First-principles data

r²SCAN shifted to the HSE06 gap gives ordered Mg<sub>0.5</sub>Zn<sub>0.5</sub>TiO<sub>3</sub> (R3) a static refractive index n(0) of 2.12, an optical permittivity ε<sub>opt</sub> of 4.51, a n at 589 nm of 2.18, a long-wavelength refractive-index anisotropy of 0.156, a Δn(589 nm) of 0.173 and a V-number of 28.
r²SCAN+U shifted to the HSE06 gap predicts that MnCmGeO<sub>5</sub> (P-1) has a static refractive index n(0) of 2.03, an optical permittivity ε<sub>opt</sub> of 4.13, a n at 589 nm of 2.09, a long-wavelength refractive-index anisotropy of 0.152, a Δn(589 nm) of 0.181 and a V-number of 25.